DFT results

With r2SCAN, we obtain for burnt lime (CaO) (Fm-3m, no. 225) (under [110] uniaxial tensile stress) an interatomic distance of the most elongated Ca-O neighbor pair at 12.5% strain in tension of 2.533 Å and an interatomic distance of the most elongated Ca-O neighbor pair at 15% strain in tension of 2.565 Å.